First-principles data

[r2SCAN] ZnSiAs2 (Pna21): crystal density = 4.701 g/cm³, average distance from each atom to its closest neighbor = 2.375 angstrom, lattice constant a = 6.739 angstrom, cell length b = 7.892 angstrom, unit cell dimension c = 6.464 angstrom, mean separation ⟨d⟩ between zinc and its 4 closest neighbors = 2.455 angstrom [measured: ZnSiAs2 (chalcopyrite, I-42d): density = 4.7 g/cm³]
[r2SCAN] KNaZn2Bi2 (P4mm): crystal density = 5.839 g/cm³, average distance from each atom to its closest neighbor = 3.034 angstrom, lattice constant a = 4.617 angstrom, unit cell dimension c = 8.151 angstrom, mean Zn-site bond distance (CN = 4) = 2.858 angstrom
[r2SCAN] ordered Ga0.75Al0.25Sb (Amm2, orthorhombic): crystal density = 5.177 g/cm³, average distance from each atom to its closest neighbor = 2.658 angstrom, lattice constant a = 4.346 angstrom, cell length b = 8.692 angstrom, unit cell dimension c = 12.28 angstrom, mean Sb-site bond distance (CN = 4) = 2.661 angstrom
[r2SCAN] ZrGaAl (Pmma): crystal density = 5.804 g/cm³, average distance from each atom to its closest neighbor = 2.603 angstrom, lattice constant a = 4.195 angstrom, cell length b = 3.528 angstrom, unit cell dimension c = 7.266 angstrom, mean Zr-site bond distance (CN = 14) = 3.072 angstrom